rev-vdW-DF2 predicts that a 4-layer stack of BN in Ab Bc Ab Ba stacking (sites lettered from the bottom, anions in capitals) (remark: not checked against measurements) has a lattice parameter fixed to that of the isolated monolayer of 2.509 angstrom, an interlayer binding energy per unit area per interface of 21.10 meV/Å², a change in electrostatic potential from the bottom vacuum to the top vacuum of -4.1 mV and a vertical 2D polarization (up is positive) of -0.036 pC/m.
r²SCAN+rVV10 gives WS2 (3 layers, stacking AbA/BaB/AbA) (sites lettered from the bottom, anions in capitals) a lattice parameter fixed to that of the isolated monolayer of 3.173 angstrom.
LDA gives MoS2 (4 ML, layer sequence AbA BcB CbC AcA) (sites lettered from the bottom, anions in capitals) (remark: not checked against measurements) a lattice parameter fixed to that of the isolated monolayer of 3.120 angstrom, a change in electrostatic potential from the bottom vacuum to the top vacuum of 0.0 mV and a vertical 2D polarization (up is positive) of 0.000 pC/m.
LDA gives a bilayer of α-In2Se3 (fourfold side up) on α-In2Se3 (fourfold side down) sliding from AbBcA BaCcB to AbBcA CbAaC stacking (under a vertical pressure of 1 GPa, sites lettered from the bottom, anions in capitals) (remark: not checked against measurements; a layer's own planes slip at some shifts, so it may keep its form only by symmetry) a lattice parameter fixed to that of the isolated monolayer of 3.982 angstrom, a shift in the vacuum electrostatic potential step, Δ(V_above − V_below) of -102.3 mV, a half the magnitude of the change in 2D out-of-plane polarization on switching of 0.453 pC/m and a maximum interlayer shear stress of 596 MPa.
rev-vdW-DF2 gives multilayer WSe2 with 4 layers in AbA–BcB–CbC–BcB registry (sites lettered from the bottom, anions in capitals) (remark: not checked against measurements) a lattice parameter fixed to that of the isolated monolayer of 3.299 angstrom, an interlayer binding energy per unit area per interface of 22.87 meV/Å², a change in electrostatic potential from the bottom vacuum to the top vacuum of -53.4 mV and a vertical 2D polarization (up is positive) of -0.473 pC/m.